Computed values

According to HSE06, hexagonal Y3PtAl3Ge2(10-10) surface in P-62m (6.0 Å film) has a work function of 3.24 eV.
According to PBEsol, a (010) film of Y3FeAg (about 8 Å thick (on the ordered crystal's own axes), with Cu for the outermost Ag) has a work function of 2.93 eV.
At the HSE12s level, the (11-20) surface of Au3Ag2In in P-6m2 (5.9 Å film) (remark: doubtful: the cells may differ in a second way, such as a distortion that only some of them made, so their differences needn't come from the stated change) shows a work function of 4.53 eV.
At the PBEsol level, monoclinic Co2PtNi3Al6(100) surface in P2/m (6.1 Å film) shows a work function of 4.87 eV.
At the r²SCAN level, a film with its surfaces parallel to the (100) planes of RuCoNiAl (about 7 Å thick) (remark: doubtful) shows a work function of 4.50 eV.
According to r²SCAN, a film with its surfaces parallel to the (111) planes of Y2FeGa6 (about 15 Å thick (on the ordered crystal's own axes), with Zn for the outermost Ga) (remark: doubtful) has a work function of 3.78 eV.
At the HSE03 level, tetragonal Co2Pt2NiAl(110) surface in P4mm (5.7 Å film) shows a work function of 4.70 eV.
At the PBEsol level, a (100) film of Ca2MgPt2 (about 9 Å thick, with Cd for the outermost Ca) shows a work function of 3.89 eV.
According to PBEsol, a film with its surfaces parallel to the (11-20) planes of BaMgAu2 (about 14 Å thick (on the ordered crystal's own axes), with Cu for the outermost Au) has a work function of 3.10 eV.
At the MGGAC level, the (100) surface of Sc2Pd3Au4 in C2/m (8.6 Å film) shows a work function of 3.69 eV.
According to v2-sregTM, tetragonal Ti2W(110) surface in I4/mmm (9.0 Å film) has a work function of 4.72 eV.
According to PBEsol+D3(BJ), tetragonal MgGa2SiN4(100) surface in I-42m (4.5 Å film) has a work function of 5.51 eV.
At the BEEF-vdW level, cubic NbRhCoGa(110) surface in F-43m (4.3 Å film) shows a work function of 4.50 eV.
At the PBEsol level, tetragonal HfFeGe(001) surface in I4/mmm (13.1 Å film) shows a work function of 3.36 eV.
At the r²SCAN level, the (100) surface of TiRhSi in Pnma (6.2 Å film) shows a work function of 3.06 eV.
At the PBEsol level, lacunar spinel V4GeSe8(001) surface (10.0 Å film) shows a work function of 4.80 eV.